Calculated properties

| Crystal | Space group | Theory | Position of the reflectivity dip [nm] | Reflectance at the dip [%] |
|---|---|---|---|---|
| ScMg₂S₃ | P3̄m1 | r²SCAN | 620 | 9 |